r²SCAN predicts that La2FeAlC in P4/mmm has a polycrystalline transverse sound velocity of 2.498 km s⁻¹ and an elastic Debye temperature θ<sub>D</sub> of 293.8 K.

r²SCAN gives W<sub>2</sub>Mo<sub>2</sub>NbCrC<sub>6</sub> in Cm a polycrystalline transverse sound velocity of 4.664 km s⁻¹ and an elastic Debye temperature θ<sub>D</sub> of 708.1 K.

PET-OMAD-S (machine-learned potential) predicts that Ba<sub>2</sub>MgAgAl<sub>4</sub> in C2/m has a polycrystalline transverse sound velocity of 2.401 km s⁻¹ and an elastic Debye temperature θ<sub>D</sub> of 263.2 K.

MACE-MPA-0 (machine-learned potential) predicts that Na<sub>2</sub>Li<sub>4</sub>W<sub>3</sub>O<sub>12</sub> in P-1 has a polycrystalline transverse sound velocity of 1.707 km s⁻¹ and an elastic Debye temperature θ<sub>D</sub> of 226.7 K.

PBEsol predicts that Ba<sub>4</sub>Mg<sub>4</sub>Bi<sub>2</sub>SbAsH<sub>4</sub> in Pm has a polycrystalline transverse sound velocity of 2.065 km s⁻¹, an elastic Debye temperature θ<sub>D</sub> of 234.9 K and a m<sub>h</sub>* (harmonic average over directions) of 0.320 mₑ.

r²SCAN predicts that Y2SiGeO7 in P43 has a polycrystalline transverse sound velocity of 3.703 km s⁻¹ and an elastic Debye temperature θ<sub>D</sub> of 529.9 K.

MACE-MPA-0 (machine-learned potential) gives ordered Cs<sub>1.5</sub>K<sub>0.5</sub>AgSb<sub>0.5</sub>As<sub>0.5</sub> in Pm a polycrystalline transverse sound velocity of 1.111 km s⁻¹ and an elastic Debye temperature θ<sub>D</sub> of 109.5 K.

r²SCAN gives Y<sub>3</sub>ScGeBiTe<sub>2</sub> in Pm a polycrystalline transverse sound velocity of 2.521 km s⁻¹ and an elastic Debye temperature θ<sub>D</sub> of 273.4 K.

PBEsol predicts that Mo<sub>3</sub>MnAl<sub>2</sub>C<sub>2</sub> in P3m1 has a polycrystalline transverse sound velocity of 4.151 km s⁻¹ and an elastic Debye temperature θ<sub>D</sub> of 591.6 K.

PET-MAD-S 1.6 (machine-learned potential) gives HfTi<sub>2</sub>Ir<sub>2</sub>PdZnIn<sub>2</sub> in Amm2 a polycrystalline transverse sound velocity of 2.322 km s⁻¹ and an elastic Debye temperature θ<sub>D</sub> of 300.3 K.

MACE-MPA-0 (machine-learned potential) gives ordered TiTa<sub>1.5</sub>Nb<sub>0.5</sub>Mo<sub>5</sub> in Pmmm a polycrystalline transverse sound velocity of 2.688 km s⁻¹ and an elastic Debye temperature θ<sub>D</sub> of 354.7 K.

MACE-MPA-0 (machine-learned potential) gives ordered Hf<sub>1.5</sub>Zr<sub>1.5</sub>O in P1 a polycrystalline transverse sound velocity of 2.418 km s⁻¹ and an elastic Debye temperature θ<sub>D</sub> of 309.6 K.

r²SCAN predicts that Ir<sub>4</sub>CuAuZn<sub>6</sub> in C2/m has a polycrystalline transverse sound velocity of 2.328 km s⁻¹ and an elastic Debye temperature θ<sub>D</sub> of 324.6 K.

MEAM (force field) gives Cr16CoNi in C2/m a polycrystalline transverse sound velocity of 3.900 km s⁻¹ and an elastic Debye temperature θ<sub>D</sub> of 566.5 K.

PET-OMAD-S (machine-learned potential) gives ordered Ba<sub>1.5</sub>Sr<sub>0.5</sub>Au<sub>3</sub> in Amm2 a polycrystalline transverse sound velocity of 1.195 km s⁻¹ and an elastic Debye temperature θ<sub>D</sub> of 130.5 K.

MACE-MPA-0 (machine-learned potential) predicts that Mo<sub>2</sub>Co<sub>5</sub>Rh in Amm2 has a polycrystalline transverse sound velocity of 3.514 km s⁻¹ and an elastic Debye temperature θ<sub>D</sub> of 507.3 K.

PET-OMat-S (machine-learned potential) gives Mg<sub>3</sub>La<sub>2</sub>YAg<sub>3</sub> in Amm2 a polycrystalline transverse sound velocity of 1.545 km s⁻¹ and an elastic Debye temperature θ<sub>D</sub> of 176.2 K.

SevenNet-0 (machine-learned potential) predicts that ScU<sub>3</sub>Co<sub>6</sub>Ge<sub>2</sub> in P3m1 has a polycrystalline transverse sound velocity of 1.409 km s⁻¹ and an elastic Debye temperature θ<sub>D</sub> of 194.3 K.

PBEsol gives V<sub>2</sub>CoNiSi<sub>2</sub> in R-3m a polycrystalline transverse sound velocity of 3.237 km s⁻¹ and an elastic Debye temperature θ<sub>D</sub> of 456.6 K.

HSE12s predicts that CaMg<sub>2</sub>ZnN in P4/mmm has a polycrystalline transverse sound velocity of 3.671 km s⁻¹ and an elastic Debye temperature θ<sub>D</sub> of 461.1 K.

MACE-MPA-0 (machine-learned potential) gives Ti<sub>3</sub>Co<sub>2</sub>IrRh<sub>3</sub>Al<sub>3</sub> in Imm2 (remark: doubtful: it relaxed to a cell whose proportions differ from the given one's by over 8%) a polycrystalline transverse sound velocity of 2.814 km s⁻¹ and an elastic Debye temperature θ<sub>D</sub> of 393.5 K.

SevenNet-0 (machine-learned potential) gives ordered MnCo<sub>4</sub>Al<sub>2.5</sub>In<sub>0.5</sub> in P2/m a polycrystalline transverse sound velocity of 2.863 km s⁻¹ and an elastic Debye temperature θ<sub>D</sub> of 417.6 K.

MACE-MPA-0 (machine-learned potential) predicts that Mn<sub>2</sub>ReCdGe<sub>2</sub> in Cccm has a polycrystalline transverse sound velocity of 2.509 km s⁻¹ and an elastic Debye temperature θ<sub>D</sub> of 320.5 K.

PBEsol predicts that YSc<sub>3</sub>Rh<sub>4</sub>Te<sub>4</sub> in P-43m has a polycrystalline transverse sound velocity of 2.620 km s⁻¹ and an elastic Debye temperature θ<sub>D</sub> of 317.8 K.

r²SCAN gives ordered Ga<sub>2</sub>Se<sub>1.5</sub>S<sub>0.5</sub>Te in Cm a polycrystalline transverse sound velocity of 2.039 km s⁻¹ and an elastic Debye temperature θ<sub>D</sub> of 220.1 K.

SevenNet-0 (machine-learned potential) predicts that Mo12NiPtGa2 in Fm-3 has a polycrystalline transverse sound velocity of 2.925 km s⁻¹ and an elastic Debye temperature θ<sub>D</sub> of 393.3 K.

PBEsol predicts that AcLaTl<sub>2</sub>Te<sub>4</sub> in P2/m has a polycrystalline transverse sound velocity of 1.543 km s⁻¹ and an elastic Debye temperature θ<sub>D</sub> of 153.1 K.

PET-OMAD-S (machine-learned potential) gives ordered YCu<sub>2</sub>Al<sub>0.5</sub>Ga<sub>1.5</sub> in Amm2 a polycrystalline transverse sound velocity of 2.207 km s⁻¹ and an elastic Debye temperature θ<sub>D</sub> of 289.1 K.

PET-OMat-S (machine-learned potential) gives MnCo2Fe3 in P-3m1 a polycrystalline transverse sound velocity of 3.289 km s⁻¹ and an elastic Debye temperature θ<sub>D</sub> of 488.9 K.

SevenNet-0 (machine-learned potential) gives Hf<sub>3</sub>TiMn<sub>3</sub>Ir in Pmmm a polycrystalline transverse sound velocity of 1.790 km s⁻¹ and an elastic Debye temperature θ<sub>D</sub> of 241.7 K.

MACE-MPA-0 (machine-learned potential) gives ordered Mg<sub>0.5</sub>Zn<sub>1.5</sub>VO<sub>4</sub> in R-3m a polycrystalline transverse sound velocity of 3.245 km s⁻¹ and an elastic Debye temperature θ<sub>D</sub> of 488.2 K.

MACE-MPA-0 (machine-learned potential) predicts that ordered BaSe<sub>0.2</sub>S<sub>0.6</sub>Te<sub>0.2</sub> in Imm2 has a polycrystalline transverse sound velocity of 2.267 km s⁻¹ and an elastic Debye temperature θ<sub>D</sub> of 226.2 K.